DFT results

compound, symmetry, system, theory, remark, calculated energy band gap [eV]
ZrTiSi2O8, I-4m2, -, MN15-L, -, 3.54
MnCo2PtNi4, P-4m2, -, PBEsol, -, 0.00
TaPd3, P63/mmc, -, LDA, -, 0.00
HfTaPtS6, Cm, -, HSE06+D3(BJ), -, 0.00
Sr8N4O(001) slab, F-43m, thickness t = 16.2 Å, mBEEF, -, 0.00
AlB2PAs2(100) slab, Imm2, thickness t = 7.0 Å, HSE06, -, 1.32
IrPTe, P213, "(001) surface, 6.0 Å film", SG4, -, 0.45
HfMoGe, Pnma, -, vdW-DF2, -, 0.00
Ta3W2Mo, P3m1, -, rev-vdW-DF2, -, 0.00
B11 TiAg(101) slab, P4/nmm, thickness t = 13.5 Å, r2SCAN, -, 0.00
Zn2WO4(001) slab, C2/c, thickness t = 10.8 Å, PBEsol, "doubtful: the cells may differ in a second way, such as a distortion that only some of them made, so their differences needn't come from the stated change", 1.64
MgAs2O6, P-31m, -, r2SCAN, -, 3.96
Ti6TaIn5, Cmmm, "(010) surface, 13.1 Å film", HSE06, -, 0.00
MgCdSeTe, R3m, -, GW (G0W0 from PBEsol), -, 1.83
Sr8ZnAg, Cmmm, -, WC, -, 0.00
Nb3Si2, P4/mbm, -, r2SCAN, -, 0.00